Calculated properties

| crystal | system | method | remark | E_seg(Ge) vs. slab center, negative means segregation is favored [eV per Ge] |
|---|---|---|---|---|
| substrate-free ZrO₂ film with a thickness of 6 cation layers, cut parallel to the (111) plane of the polar Pca21 crystal | polar axis c, with 1 × (OH⁻ added on the positive face and H⁺ added on the negative face), doped with 1 Ge for Zr per 46 Å² cell, dopants in the outermost cation layer at the polarization's negative face | r²SCAN on r²SCAN+rVV10 geometries | the same calculation in r2SCAN+rVV10 missed its lab check; includes a lasting rearrangement of the host | -0.516 |
| a free-standing (-111) film of 6 cation layers cut from monoclinic (P21/c) Hf0.5Zr0.5O2 | Hf and Zr in alternate planes, with 2 H2O taken up on each face, doped with 1 Ge for Hf per 44 Å² cell, dopants in the outermost cation layer at the face with the higher vacuum level before doping | r²SCAN on r²SCAN+rVV10 geometries | the same calculation in r2SCAN+rVV10 missed its lab check; includes a lasting rearrangement of the host | -0.658 |